substitutional Hf at a lattice site 3.4 Å below the ferromagnetic Ni(100) surface by rev-vdW-DF2 -> height h of Hf above the top atoms of the bare surface -3.40 Å, Hf offset from the lattice site 0.05 Å, shortest Hf–Ni distance 2.51 Å, Hf Bader charge 1.38 e, change in the slab's total magnetization -3.8 Bohr magnetons, maximum atomic displacement d$_{max}$ in the host 0.14 Å